First-principles data

compound & case & functional & remark & common logarithm of an upper bound on the high-pressure-limit rate constant in s⁻¹ at 200 °C & common logarithm of an upper bound on the high-pressure-limit rate constant in s⁻¹ at 300 °C & common logarithm of an upper bound on the high-pressure-limit rate constant in s⁻¹ at 400 °C \\
\hline
gas-phase reaction Os(PF3)3 → Os(PF3)2 + PF3 & - & a collision-limit estimate on r2SCAN-D4//PBE0-D3(BJ) & not checked against measurements; a ground state's spin is unsure & -5.0 & -0.8 & 2.1 \\
the gas-phase reaction [La(OiPr)3]2 → 2 La(OiPr)3 & - & a collision-limit estimate on ωB97M(2)//PBE0-D3(BJ) & not checked against measurements & -4.4 & 0.2 & 3.5 \\
gas-phase reaction TaCl4(OSiH3) → TaCl4 + OSiH3 & - & a collision-limit estimate on ωB97M(2)//PBE0-D3(BJ) & not checked against measurements & -31.6 & -22.8 & -16.6 \\
gas-phase reaction [AlCl2(OH)]2 → 2 AlCl2(OH) & - & a collision-limit estimate on PBE0-D3(BJ) & not checked against measurements & -8.9 & -3.8 & -0.2 \\
gas-phase reaction WOF4(OH2) → WOF4 + H2O & - & a collision-limit estimate on ωB97M-V//PBE0-D3(BJ) & not checked against measurements & 8.5 & 9.9 & 10.8 \\
gas-phase reaction GeH3(OMe) → GeH2(OMe) + H & - & a collision-limit estimate on PBE0-D3(BJ) & not checked against measurements & -19.6 & -13.2 & -8.7 \\
gas-phase reaction BF2(OH) → BF2 + OH & - & a collision-limit estimate on CCSD(T)//PBE0-D3(BJ) & not checked against measurements & -51.0 & -39.0 & -30.5 \\
gas-phase reaction [LiBr]2 → 2 LiBr & - & a collision-limit estimate on r2SCAN-D4//PBE0-D3(BJ) & not checked against measurements & -5.4 & -1.6 & 1.0 \\
the gas-phase reaction Rh(hfac)(CO)2 → Rh(CO)2 + hfac & hfac: hexafluoroacetylacetonato & a collision-limit estimate on CCSD(T)//PBE0-D3(BJ) & not checked against measurements & -27.2 & -18.6 & -12.6 \\
gas-phase reaction Zr(nPr)Cl3 → ZrCl3 + nPr & - & a collision-limit estimate on ωB97M-V//PBE0-D3(BJ) & not checked against measurements & -11.5 & -6.1 & -2.4 \\
the gas-phase reaction Ba(NEtMe)2 → Ba(NEtMe) + NEtMe & - & a collision-limit estimate on CCSD(T)//PBE0-D3(BJ) & not checked against measurements & -9.2 & -4.2 & -0.6 \\
gas-phase reaction Ni(acnac)2 → Ni(acnac) + acnac & acnac: 4-methylamino-3-penten-2-onato & a collision-limit estimate on ωB97M(2)//PBE0-D3(BJ) & not checked against measurements; a ground state's spin is unsure & -15.9 & -9.5 & -5.1 \\
the gas-phase reaction Mo(NtBu)2Et2 → Mo(NtBu)2Et + Et & - & a collision-limit estimate on PBE0-D3(BJ) & not checked against measurements & -8.0 & -3.1 & 0.3 \\
gas-phase reaction SiH3(nBu) → SiH3 + nBu & - & a collision-limit estimate on PBE0-D3(BJ) & not checked against measurements & -18.3 & -11.8 & -7.2 \\
the gas-phase reaction Si(NHtBu)(NMe2)3 → Si(NMe2)3 + NHtBu & - & a collision-limit estimate on ωB97M(2)//PBE0-D3(BJ) & not checked against measurements & -27.4 & -18.9 & -12.9 \\
gas-phase reaction SbH2I → SbH2 + I & - & a collision-limit estimate on PBE0-D3(BJ) & not checked against measurements & -7.5 & -3.5 & -0.7 \\
gas-phase reaction W(CO)5(PEt3) → W(CO)5 + PEt3 & - & a collision-limit estimate on CCSD(T)//PBE0-D3(BJ) & not checked against measurements & -5.9 & -1.4 & 1.7 \\
the gas-phase reaction InF2Cl → InFCl + F & - & a collision-limit estimate on PBE0-D3(BJ) & not checked against measurements & -28.6 & -20.6 & -15.0 \\
gas-phase reaction Hf(tBu)(NMe2)3 → Hf(NMe2)3 + tBu & - & a collision-limit estimate on ωB97M-V//PBE0-D3(BJ) & not checked against measurements & -11.2 & -5.7 & -1.9 \\
the gas-phase reaction Fe(Me-amd)3 → Fe(Me-amd)2 + Me-amd & Me-amd: N,N'-dimethylacetamidinato & a collision-limit estimate on ωB97M(2)//PBE0-D3(BJ) & not checked against measurements; a ground state's spin is unsure & -0.5 & 3.1 & 5.6 \\
gas-phase reaction B(OSiMe3)3 → B(OSiMe3)2 + OSiMe3 & - & a collision-limit estimate on ωB97M(2)//PBE0-D3(BJ) & not checked against measurements & -47.9 & -35.7 & -27.2 \\
gas-phase reaction P(vinyl)3 → P(vinyl)2 + vinyl & - & a collision-limit estimate on ωB97M(2)//PBE0-D3(BJ) & not checked against measurements & -15.5 & -9.4 & -5.2 \\
gas-phase reaction AsH2 → AsH + H & - & a collision-limit estimate on CCSD(T)//PBE0-D3(BJ) & not checked against measurements & -16.0 & -10.5 & -6.6 \\
gas-phase reaction BMe2(NiPr2) → BMe2 + NiPr2 & - & a collision-limit estimate on PBE0-D3(BJ) & not checked against measurements & -31.7 & -22.5 & -16.1 \\
gas-phase reaction SiCl(OMe)3 → SiCl(OMe)2 + OMe & - & a collision-limit estimate on PBE0-D3(BJ) & not checked against measurements & -33.2 & -23.9 & -17.5 \\
the gas-phase reaction GaCl2(dmae) → GaCl2 + dmae & dmae: 2-dimethylaminoethoxo & a collision-limit estimate on CCSD(T)//PBE0-D3(BJ) & not checked against measurements & -33.6 & -24.1 & -17.5 \\
gas-phase reaction Hf(MeCp)(OMe)3 → Hf(MeCp)(OMe)2 + OMe & - & a collision-limit estimate on ωB97M(2)//PBE0-D3(BJ) & not checked against measurements & -32.1 & -23.1 & -16.8 \\
gas-phase reaction Ga(CF3)Cl2 → GaCl2 + CF3 & - & a collision-limit estimate on ωB97M(2)//PBE0-D3(BJ) & not checked against measurements & -12.8 & -7.4 & -3.6 \\
gas-phase reaction BH2(CF3) → BH(CF3) + H & - & a collision-limit estimate on ωB97M(2)//PBE0-D3(BJ) & not checked against measurements & -32.7 & -24.1 & -18.0 \\
gas-phase reaction VBr → V + Br & - & a collision-limit estimate on CCSD(T)//PBE0-D3(BJ) & not checked against measurements; a ground state's spin is unsure; a large T1 diagnostic & -23.5 & -16.8 & -12.2 \\
gas-phase reaction BMe2(OH) → BMe(OH) + Me & - & a collision-limit estimate on CCSD(T)//PBE0-D3(BJ) & not checked against measurements & -28.8 & -20.5 & -14.7 \\
gas-phase reaction InH2Me → InHMe + H & - & a collision-limit estimate on ωB97M(2)//PBE0-D3(BJ) & not checked against measurements & -16.4 & -10.6 & -6.6 \\